First-principles data

C8H16N4S2 in C2/c | r²SCAN+rVV10 | convex hull distance ΔE_hull: 175 meV atom⁻¹ | energy of cohesion: 4.25 eV per atom | crystal density: 1.42 g/cm3
Fe4RhPt in F-43m, No. 216 | r2SCAN meta-GGA | g(EF): 0.48 per eV per atom
NaCrHfO4 in Imma, No. 74 | r²SCAN+U | m*h,a: 3.0 m₀ | hole effective mass along the b axis: 18 m₀ | c-axis hole effective mass: 28 m₀
Rb2UBr6 in P21/c, No. 14 | r²SCAN+U | bulk modulus K: 7 GPa
Ni4Zn3 in R-3, No. 148 | r2SCAN meta-GGA | atomic volume: 11.4 Å3/atom
CuInSb2S5 in Cmc21, No. 36 | r2SCAN meta-GGA | me*: 0.30 m₀
Rb2LaPuO6 in Fm-3m | HSE06 hybrid DFT | calculated minimum direct band gap: 3.27 eV
Mg4Pt2AlGe in P-6m2, No. 187 | r2SCAN meta-GGA | interband imaginary permittivity ε″ at 0.5 eV: 13 | interband imaginary permittivity ε″ at 0.75 eV: 23 | interband imaginary permittivity ε″ at 1 eV: 17 | interband imaginary permittivity ε″ at 1.25 eV: 15 | interband imaginary permittivity ε″ at 1.5 eV: 14 | interband imaginary permittivity ε″ at 2 eV: 21
C12OBr10 in P-1, No. 2 | r2SCAN meta-GGA | r2SCAN band gap without spin-orbit coupling: 2.62 eV
C2H12Br4HgN6 in C2/c, No. 15 | r²SCAN+rVV10 | energy separation ΔE to the next valence band: 0.00 eV
CaMgAgZn in F-43m, No. 216 | r2SCAN meta-GGA | g(EF): 0.50 per eV per atom
Sr3Zn4Sn4 in Immm, No. 71 | r2SCAN meta-GGA | average partial charge on strontium by Bader partitioning: 1.40 e | average partial charge on zinc by Bader partitioning: -0.20 e | average partial charge on tin by Bader partitioning: -0.85 e
Rb2Li14Pb3O14 in Immm, No. 71 | r2SCAN meta-GGA | bulk modulus K: 80 GPa
EuCd2Sb2 in P-3m1 | r²SCAN+rVV10 | 400–700 nm absorption cross section per volume of a sphere in water in the small-particle limit: 6.4 μm²/μm³ | 700–1350 nm absorption cross section per volume of a sphere in water in the small-particle limit: 2.4 μm²/μm³
HfZrCu4Al2 in P-6m2, No. 187 | r2SCAN meta-GGA | bulk modulus K: 143 GPa
Na2SrCoV2O8 in P21/c, No. 14 | r²SCAN+U | minimum vanadium–oxygen bond distance d_min: 1.68 angstrom | minimum cobalt–oxygen bond distance d_min: 2.02 angstrom | minimum sodium–oxygen bond distance d_min: 2.27 angstrom | minimum strontium–oxygen bond distance d_min: 2.52 angstrom
CsKAs2 in Amm2, No. 38 | HSE06 hybrid DFT | calculated band gap: 0.00 eV
TaNi2P in Pnma, No. 62 | r2SCAN meta-GGA | ρλ product along the least favorable axis: 62.8 ×10⁻¹⁶ Ω m²
Cs2K2IrO6 in C2/m, No. 12 | r2SCAN meta-GGA | calculated band gap: 0.15 eV
double perovskite Sr2NiIrO6 in P21/c, No. 14 | r²SCAN+U | elastic constant C11: 230 GPa | elastic constant C12: 105 GPa | elastic constant C13: 128 GPa | elastic constant C22: 234 GPa | elastic constant C23: 97.6 GPa | elastic constant C33: 230 GPa
Fe2Ge in I4/mmm | r2SCAN meta-GGA | on-site magnetic moment m_Fe: 2.73 μ_B | on-site magnetic moment m_Ge: -0.05 μ_B
Rb2Se3O7 in P-1 | r²SCAN shifted to the HSE06 gap | absorption threshold for vertical transitions at α = 1 μm⁻¹: 5.28 eV | calculated absorption threshold measured from the band-gap energy: 0.08 eV | absorption threshold for vertical transitions at α = 10 μm⁻¹: 5.34 eV | coefficient of direct absorption for 589 nm light: 0.00 per μm | ideal solar cell efficiency for a 0.5 μm thick absorber with direct absorption only: 0.0 %
La3Rh7Zn2 in R-3m, No. 166 | r2SCAN meta-GGA | spectral reflectance R(λ) at 450 nm: 55 % | spectral reflectance R(λ) at 550 nm: 59 % | spectral reflectance R(λ) at 633 nm: 61 % | spectral reflectance R(λ) at 650 nm: 62 %
YCuMgSe3 in P21/m | r2SCAN meta-GGA | hole effective mass along the b axis: 0.34 m₀ | hole effective mass at 2° from the a axis: 3.5 m₀
Ti2Ir in Cmcm | r2SCAN meta-GGA | ΔEf: -0.76 eV per atom
PdSnGe in F-43m, No. 216 | r2SCAN meta-GGA | interband imaginary permittivity ε″ at 3 eV: 13 | interband imaginary permittivity ε″ at 5 eV: 7.0
HgAlCl5 in P-1, No. 2 | r²SCAN+rVV10 | minimum aluminum–chlorine bond distance d_min: 2.12 angstrom | minimum mercury–chlorine bond distance d_min: 2.35 angstrom
Dy2Ni3Si5 in Ibam | r2SCAN meta-GGA | ρλ product along the least favorable axis: 37.0 ×10⁻¹⁶ Ω m²
C6H13O3PSe in Cc, No. 9 | r²SCAN+rVV10 shifted to the HSE06 gap | absorption threshold for vertical transitions at α = 1 μm⁻¹: 5.59 eV | calculated absorption threshold measured from the band-gap energy: 0.14 eV | absorption threshold for vertical transitions at α = 10 μm⁻¹: 6.85 eV | coefficient of direct absorption for 589 nm light: 0.00 per μm | ideal solar cell efficiency for a 0.5 μm thick absorber with direct absorption only: 0.0 %
La4ZrZn5 in P4/mmm | r2SCAN meta-GGA | first-neighbor distance r(Zn–Zn): 2.77 angstrom | minimum zirconium–zinc bond distance d_min: 2.93 angstrom | minimum lanthanum–zinc bond distance d_min: 3.21 angstrom
Rb2Cd2InCl7 in I4/mmm, No. 139 | r²SCAN+rVV10 shifted to the HSE06 gap | refractive index at 589 nm (E ⊥ c): 1.84 | refractive index along the c axis at 589 nm: 1.85
KNa2GaO3 in Pnma, No. 62 | r2SCAN meta-GGA | average partial charge on potassium by Bader partitioning: 0.81 e | average partial charge on sodium by Bader partitioning: 0.86 e | average partial charge on gallium by Bader partitioning: 1.83 e | average partial charge on oxygen by Bader partitioning: -1.45 e